Simulation summary

## tetragonal Sr$_2$MnFeO$_6$ [P4/mmm], -0.75% (001) biaxial strain
PBEsol results
atomic volume: 10.8 Å³/atom

## K2MgMn4Sn3 [I4/mmm]
PBE results
unit-cell parameter a: 4.560 angstrom
lattice parameter c: 23.87 angstrom